DFT (r2SCAN) run on Zn47Cr15Sn2N64 [Cm, monoclinic] finished: atomic volume = 11.4 Å^3/atom
DFT (r2SCAN) run on ilmenite-type lithium tantalate finished: shear modulus = 40 GPa, Young's modulus E = 105 GPa [measured: LiTaO3 (R3c): Young's modulus = 200 GPa (approximate value); LiTaO3 (trigonal, R3c): shear modulus = 92.02 GPa (298 K, Hill average of measured adiabatic single-crystal elastic constants)]
hybrid DFT (HSE06) run on ordered CuAl5Te0.25S7.75 [R3m, rhombohedral] finished: calculated E_gap = 2.32 eV
DFT (r2SCAN) run on Zn4AlAsS4 [Cmc21, orthorhombic] finished: ΔE_f = -0.89 eV per atom